r2SCAN+rVV10 gives bismuthinite (bismuth sulfide) (+3% (100) biaxial strain) a directionally averaged hole effective mass (harmonic mean) of 2.132 m₀.
PBEsol+D3 predicts that CsNa2As (Fm-3m) has a formation energy of -0.3 eV atom⁻¹.